Computed values

We ran r2SCAN on La2Si3 (Imm2, No. 44) and found that its net magnetization is 0.00 Bohr magnetons per atom. We ran r2SCAN on Co3SiTi2 (P6_3/mmc, No. 194) (remark: the magnetic order is undecided) and found that its net magnetization is 0.02 Bohr magnetons per atom. We ran r2SCAN on C8HgMgTe6Zr16 (P-6, No. 174) and found that its net magnetization is 0.00 Bohr magnetons per atom. We ran r2SCAN on PrErO3 (Pnma) (remark: 4f moments left out) and found that its net magnetization is 0.00 Bohr magnetons per atom. When As3KO12Pb4 (P6_3, No. 173) is calculated with r2SCAN+rVV10, the net magnetization is 0.00 Bohr magnetons per atom. We ran r2SCAN+rVV10 on Cl2Cs2I2Mg (I4/mmm, No. 139) and found that its net magnetization is 0.00 Bohr magnetons per atom. We ran r2SCAN+rVV10 on La4Ac2CuW2O13Cl5 (P-1) and found that its net magnetization is 0.00 Bohr magnetons per atom. We ran HSE06 on CoLa2O4 (I4/mmm, No. 139) and found that its net magnetization is 0.00 Bohr magnetons per atom. When IrMoPd (P2/m, No. 10) is calculated with r2SCAN, the net magnetization is 0.00 Bohr magnetons per atom. We ran r2SCAN on O7Ta2Zr (Pnna, No. 52) and found that its net magnetization is 0.00 Bohr magnetons per atom. When Cs6Ga13Al4Si4As13 (F-43m) is calculated with r2SCAN+rVV10, the net magnetization is 0.00 Bohr magnetons per atom. We ran r2SCAN on BaHf6S24Sb4Ta2 (P1, No. 1) and found that its net magnetization is 0.00 Bohr magnetons per atom. We ran r2SCAN+rVV10 on Tl2HgCdInTa3O14 (C2/m) and found that its net magnetization is 0.00 Bohr magnetons per atom. We ran r2SCAN on Ag3Cd2ScSn12Te18 (P2/m, No. 10) and found that its net magnetization is 0.00 Bohr magnetons per atom. When NaBa2La(CN2)4 (P422) is calculated with r2SCAN, the net magnetization is 0.00 Bohr magnetons per atom. We ran r2SCAN on Be4N4Zr (Pnma, No. 62) and found that its net magnetization is 0.00 Bohr magnetons per atom. We ran r2SCAN on Pt8Rh2Si5 (I4/mmm, No. 139) and found that its net magnetization is 0.00 Bohr magnetons per atom. When Hg3Mg8MoSbTe11 (P1, No. 1) is calculated with r2SCAN+rVV10 (remark: the magnetic order is undecided), the net magnetization is 0.12 Bohr magnetons per atom. When CsO4RbSc2 (P-6m2, No. 187) is calculated with r2SCAN+rVV10, the net magnetization is 0.00 Bohr magnetons per atom. When C3NaNb4S2 (P-3m1, No. 164) is calculated with r2SCAN, the net magnetization is 0.00 Bohr magnetons per atom. When GaNi2ReTi2 (Cmcm, No. 63) is calculated with r2SCAN (remark: the magnetic order is undecided), the net magnetization is 0.00 Bohr magnetons per atom. When BrO9Pb2Sb3 (R-3, No. 148) is calculated with HSE06+D3, the net magnetization is 0.00 Bohr magnetons per atom. When H3ILi2O6 (Cm, No. 8) is calculated with r2SCAN+D4, the net magnetization is 0.00 Bohr magnetons per atom. When Hg2MgSSe2 (Cmc2_1, No. 36) is calculated with r2SCAN+rVV10, the net magnetization is 0.00 Bohr magnetons per atom.